First-principles data

We ran DFT (r2SCAN) on substitutional carbon next to substitutional nitrogen (C_Ge–N_Ge) in Ge (at the measured lattice, charge -1, atom: Ge with 1 N at 1.94 Å and 3 Ge at 2.46 to 2.52 Å, 1.9 Å from the defect) and found that its Bader charge of Ge (ground state) is 0.51 e and its change in the Bader charge of Ge (from the perfect crystal) is 0.51 e.